Computed values

B_Si at a Si dangling-bond site backed by three Si atoms near the Si(001)/HfSiO4 interface, in the silicon layer, 0.6 Å away from interface 2 with HfSiO4, bottom (001) face
functional: r2SCAN
remark: one site in one model; not checked against measurements
passivation reaction energy (negative if exothermic) exchanging atoms with α-rhombohedral B and Si (Fermi level at mid-gap of Si): 0.44 eV

SiO2/Si0.75Ge0.25(001) interface with the Si0.75Ge0.25 strained to Si, Si dangling bond (backed by two Si and one Ge, a centre of the Pb family) with B in place of the Si near the interface, z = 0.9 Å into Si0.75Ge0.25, with z = 0 at interface 1
functional: r2SCAN
remark: one site in one model; not checked against measurements
passivation reaction energy (negative if exothermic) exchanging atoms with α-rhombohedral B and Si (Fermi level at mid-gap of Si0.75Ge0.25): 0.03 eV